| Compound | Symmetry | Theory | Calculated excess of the least direct gap over the band gap by DD-RSH-CAM [eV] |
|---|---|---|---|
| Sc2TeSe2 | R-3m | DD-RSH-CAM with spin-orbit coupling | 0.92 |